| Compound | Case | Method | Remark | Core-level P 2p binding-energy shift (relative to the perfect crystal) [eV] | Initial-state part of the P 2p shift (relative to the perfect crystal) [eV] | Final-state (screening) part of the P 2p shift (relative to the perfect crystal) [eV] |
|---|---|---|---|---|---|---|
| zinc-blende GaP | v_P, charge -1, atom: P with 4 Ga at 2.35 to 2.38 Å, 3.9 Å from the defect | r²SCAN ΔSCF | such values missed their lab check, which had only other elements | -0.45 | -0.39 | -0.06 |